ZnMoPt₆ [P4/mmm] by DFT (PBEsol) → density of states within about 0.2 eV of the Fermi level 0.662 states/eV per atom, shear modulus (Hill average) 106.0 GPa, Young's modulus (Hill average) 280.9 GPa, elastic constant C11 379.2 GPa, elastic constant C12 211.8 GPa, elastic constant C13 215.0 GPa
ordered GaI₀.₅Br₀.₅ [C2/m] by PET-OMat-S+D3(BJ) (machine-learned potential) → shear modulus (Hill average) 7.09 GPa, Young's modulus (Hill average) 18.15 GPa, Poisson's ratio (Hill average) 0.280
Hf₂SnN [R-3m], cell parameters taken from Ti₂SnN by DFT (r2SCAN) → lowest optical phonon at the zone centre (negative if imaginary) 119.5 cm⁻¹
CdAs₂ [I4₁22], -2.25% uniaxial strain parallel to [110] by DFT (LDA) → volume 24 Å³/atom
CaMgZn2Al [I-4m2], +1.5% biaxial strain in the (001) plane by PET-OMat-S (machine-learned potential) → lowest optical phonon at the zone centre (negative if imaginary) 100.5 cm⁻¹
KLi2As [R-3m] by hybrid DFT (HSE06) → theoretical smallest direct gap 1.102 eV
Al₄BNP₄ [R3m] by PET-OMAD-S (machine-learned potential) → shear modulus (Hill average) 51.19 GPa, Young's modulus (Hill average) 131.7 GPa, elastic constant C11 163.9 GPa, elastic constant C12 63.81 GPa, elastic constant C13 59.53 GPa, elastic constant C33 240.5 GPa
Hf2Cr3Pt [R-3m] by MS2 → theoretical band gap 0.0 eV